revM11 predicts that a Hg atom occupying a Zn lattice site (Hg_{Zn}) in ZnSnAsSb (Cc) (site fraction 1/8) has a theoretical largest gap near EF of 3.845 eV and a theoretical HOMO-LUMO gap of 3.845 eV.